Calculated properties

Mo(CO)2* → Mo(CO)* + CO* on Mo(321) precovered with 10.8 N atoms/nm², 1.11 nm² surface supercell; optB88-vdW//rev-vdW-DF2 (remark: the same calculation in rev-vdW-DF2 missed its lab check on clean surfaces' barriers; the surface itself rearranges; the layer rearranges into a higher form than its reference, and a lower one may exist; the layer has a lower arrangement that the search missed; the search may have missed a lower arrangement of the layer; only an estimate, as no saddle converged); Ea from the adsorbed reactant 0.73 eV
CH3C(CH)C(CH2)CH2(ads) → CH3C(C)C(CH2)CH2(ads) + H(ads) on the Ru(10-15) surface; optB88-vdW//rev-vdW-DF2 (remark: the same calculation in rev-vdW-DF2 missed its lab check); Ea from the adsorbed reactant 0.23 eV